First-principles data

According to r2SCAN+U, FeCrO4F (C2/c, #15) has an electron occupation of the 2p subshell per fluorine atom of 5.7 and a centroid of the occupied F 2p PDOS (E_VBM = 0) of -3.15 eV.

At the r2SCAN+rVV10 level, ScI2Cl (C2/m) shows an atomic volume of 35.5 Å³ per atom.

At the r2SCAN+rVV10 level, Y3ScSb4 (Cmmm, #65) shows an enthalpy of formation of -1.32 eV per atom.

At the r²SCAN level, Sr6InGe2 (Immm, #71) shows an electron occupation of the 5s subshell per indium atom of 1.7, a mean energy of the filled indium 5s states measured from the Fermi level of -4.81 eV, an electron occupation of the 5p subshell per indium atom of 3.4, a mean energy of the filled indium 5p states measured from the Fermi level of -0.70 eV, an electron occupation of the 4s subshell per germanium atom of 1.7 and a mean energy of the filled germanium 4s states measured from the Fermi level of -7.49 eV.

At the r²SCAN level, Ca3Ni4Sn4 (I-43m, #217) shows a slope of ln(magnetic moment) vs. ln(volume) of 1.62 and a bulk modulus B of 79.5 GPa.

At the r²SCAN level, Ta4Pt2C (Fd-3m, #227) shows a DOS at EF with SOC of 0.62 per eV per atom and an E_coh (SOC) of 7.52 eV per atom.

At the r2SCAN+U+rVV10 level, (NH4)2Mn(SO4)F3 (P21/c) shows a calculated bandgap energy of 2.22 eV.

At the r2SCAN+U+rVV10 level, Ag2MnCl4 (I-42m) shows an in-plane electron effective mass m*ab of 0.42 m0 and an electron effective mass me* along the c direction of 0.40 m0.